Simulation summary

## InAl3O6 (space group Cm), -2.25% biaxial strain in the (100) plane, other dimensions held
GGA-PBEsol results
directional harmonic mean hole mass ⟨1/m$_{h}$*⟩⁻¹: 2.574 m0
E$_{strain}$: 15.65 meV atom⁻¹
avg. in-plane stress (+ = tension): -10.55 GPa

## trigonal InBN$_{2}$ (space group P3m1, No. 156)
DFT-LDA results
directional harmonic mean hole mass ⟨1/m$_{h}$*⟩⁻¹: 0.446 m0

## alpha-NaAlO$_{2}$ (space group R$\bar{3}$m, No. 166)
GGA-PBEsol results
remark: doubtful
directional harmonic mean hole mass ⟨1/m$_{h}$*⟩⁻¹: 2.277 m0

## fluorite CdF2 (space group Fm-3m), -3% uniaxial strain along [110]
WC results
remark: doubtful
directional harmonic mean hole mass ⟨1/m$_{h}$*⟩⁻¹: 2.763 m0

## Al4P3As (space group I-42m), -1% biaxial strain in the (001) plane
DFT-LDA results
directional harmonic mean hole mass ⟨1/m$_{h}$*⟩⁻¹: 0.323 m0
E$_{strain}$: 1.687 meV atom⁻¹
avg. in-plane stress (+ = tension): -1.329 GPa

## tetragonal CdZnTe$_{2}$ (space group P$\bar{4}$m2, No. 115), -2.4% equibiaxial strain in (110)
GGA-PBEsol results
directional harmonic mean hole mass ⟨1/m$_{h}$*⟩⁻¹: 0.156 m0
E$_{strain}$: 6.082 meV atom⁻¹
avg. in-plane stress (+ = tension): -1.343 GPa

## orthorhombic Ta$_{2}$O$_{5}$ (space group Pmmn, No. 59)
GLLB-SC results
directional harmonic mean hole mass ⟨1/m$_{h}$*⟩⁻¹: 2.580 m0

## TiSn$_{2}$S$_{6}$, sheet
GGA-PBEsol results
directional harmonic mean hole mass ⟨1/m$_{h}$*⟩⁻¹: 0.312 m0

## monoclinic InGaSSe (space group Pm, No. 6), under uniaxial strain of +0.75% in the [100] direction
PBE+D3(BJ) results
directional harmonic mean hole mass ⟨1/m$_{h}$*⟩⁻¹: 0.232 m0
E$_{strain}$: 0.290 meV atom⁻¹
uniaxial stress (tension positive): 0.541 GPa

## orthorhombic Al$_{4}$PAs$_{3}$ (space group Amm2, No. 38), in the Ga$_{4}$PAs$_{3}$ lattice
DFT-LDA results
directional harmonic mean hole mass ⟨1/m$_{h}$*⟩⁻¹: 0.263 m0

## HfTi3O8 (space group C222), +2.4% uniaxial strain along [010]
DFT-LDA results
remark: doubtful
directional harmonic mean hole mass ⟨1/m$_{h}$*⟩⁻¹: 2.796 m0

## cubic Ca$_{2}$TiSiO$_{6}$ (space group Fm$\bar{3}$m, No. 225), +4.5% biaxial strain in (001), no Poisson relaxation
GGA-PBEsol results
remark: doubtful
directional harmonic mean hole mass ⟨1/m$_{h}$*⟩⁻¹: 1.132 m0

## orthorhombic Al$_{4}$PAs$_{2}$Sb (space group Pmm2, No. 25)
r²SCAN results
directional harmonic mean hole mass ⟨1/m$_{h}$*⟩⁻¹: 0.350 m0

## PbZr3O4H6 (space group Fm-3m), at 12 GPa
r2SCAN+rVV10 results
directional harmonic mean hole mass ⟨1/m$_{h}$*⟩⁻¹: 1.026 m0

## pyrochlore La$_{2}$Ti$_{2}$O$_{7}$, +1% equibiaxial strain in (001)
GGA-PBE results
directional harmonic mean hole mass ⟨1/m$_{h}$*⟩⁻¹: 0.665 m0
E$_{strain}$: 2.219 meV atom⁻¹
avg. in-plane stress (+ = tension): 2.908 GPa

## InGa4AlAs6 (space group P3m1), -0.5% uniaxial strain along [0001]
GGA-PBEsol results
remark: doubtful: the gap is so narrow that the bands may be inverted
directional harmonic mean hole mass ⟨1/m$_{h}$*⟩⁻¹: 0.087 m0